{"formula": "La4BiSe3", "sg": "I4/mmm", "xc": "r²SCAN+rVV10", "dNN(La–Se) [Å]": 3.01, "dNN(La–Bi) [Å]": 3.12}
{"formula": "C20H13ClN2O3S", "sg": "P-1", "xc": "r²SCAN+rVV10", "dNN(C–H) [Å]": 1.08, "dNN(C–O) [Å]": 1.23, "dNN(O–N) [Å]": 1.23, "dNN(C–N) [Å]": 1.37, "smallest carbon–carbon separation d_min [Å]": 1.38, "dNN(C–Cl) [Å]": 1.74}